PBE0-D3(BJ) gives the gas-phase reaction Si(nPr)Cl3 + HF → SiFCl3 + C3H8 a ΔH_298K for the reaction of -107.2 kJ mol⁻¹ and a reaction entropy at 298 K and 1 bar of 14 J/(mol K). PBE0-D3(BJ)//ωB97X-D3(BJ) gives the gas-phase abstraction reaction of GeCl₄ with CH₃ to give GeCl₃ and CH₃Cl a 298 K reaction enthalpy of 24.6 kJ mol⁻¹. r2SCAN-D4//ωB97X-D3(BJ) gives vapor-phase SiH₂ insertion into a bond of AlCl₃ producing Al(SiH₂Cl)Cl₂ a 298 K reaction enthalpy of -188.6 kJ mol⁻¹. ωB97M-V//ωB97X-D3(BJ) gives the gas-phase abstraction TiI4 + CH3 → TiI3 + CH3I (remark: this method missed its lab check on transition metals' reaction enthalpies) a 298 K reaction enthalpy of -42.2 kJ mol⁻¹, a reaction Gibbs energy ΔrG at 100 °C and 1 bar of -53.7 kJ mol⁻¹, a reaction Gibbs energy ΔrG at 200 °C and 1 bar of -57.0 kJ mol⁻¹, a reaction Gibbs energy ΔrG at 300 °C and 1 bar of -60.2 kJ mol⁻¹ and a reaction Gibbs energy ΔrG at 400 °C and 1 bar of -63.2 kJ mol⁻¹.